DFT results

At the r²SCAN level, Si_Zr-V_Zr pair in zirconium monosilicide (space group Cmcm) (remark: not checked against measurements; a lower path may exist) shows a saddle-point volume minus initial-state volume for a jump along b of 7.5 Å^3, a harmonic transition state theory (hTST) attempt frequency for jumps along b of 5.7 THz and a magnitude of the imaginary frequency at the saddle point along b of 2.0 THz.
At the HSE level, the F(O)–Vac(Ga) center in beta-gallium sesquioxide (charge -1, spin 1/2, on the Ga site with 4 O at a mean 1.84 Å and the O site with 3 Ga at a mean 1.91 Å, about Cs symmetry, nucleus: Ga with 6 O at 1.91 to 2.09 Å, 1.97 Å from the atom with the most spin, mean of 2 alike) shows a ⁶⁹Ga nuclear quadrupole coupling eQV_zz/h of 11.7 MHz, an asymmetry parameter η of 0.13, a spin-up minus spin-down electron count in the atom's Voronoi cell of -0.007 electrons, a PAW-sphere s spin population of the atom of -0.005 electrons, a Np↑ − Np↓ in the atom's PAW sphere of -0.008 electrons and a d-projected spin magnetization within the atom's PAW sphere of 0.001 electrons.
At the r2SCAN+rVV10 level, SiH3Me adsorbed on hydroxylated α-Al2O3(0001), with 15.3 bridging OH per nm² (coverage 0.73 per nm², intact) shows a d_min(Si_ads···O_surf), nonbonded of 3.19 Å, a largest change in Si–H bond distance upon adsorption of 0.004 Å, a largest change in Si–C bond distance upon adsorption of -0.003 Å and a largest change in C–H bond distance upon adsorption of 0.002 Å.
According to rev-vdW-DF2 on r2SCAN+rVV10 geometries, the reaction Hf-O + H2O → Hf-OH + H-O of one molecule with one Hf-O bond in HfO2 (amorphous) (at one 2.48 Å bond picked as typical, with the attacked Hf bonded to 7 O, and the leaving O to 3 Hf at angles of 96° and 138° to the bond) (remark: barely checked against measurements; a learned potential made the glass; other bonds change too; probably about 0.2 eV too low, to judge by coupled cluster on molecules; the search is unsure in glasses with a metal; includes a lasting rearrangement of the glass) has a TS energy (relative to the isolated molecule and bare glass) of 2.95 eV.